Calculated properties

When C4H16Cl6N2Pt (space group Immm) (pressurized to 4 GPa) is calculated with PET-MAD-S 1.6+D3(BJ) (machine-learned potential), the atomic volume is 11 A^3/atom.